Calculated properties

PBE run on InGaAl2N4 (P-42m), Sn substituting for In, 1 in 4 finished: calculated max. energy gap near EF = 1.610 eV, calculated HOMO-LUMO gap = 0.000 eV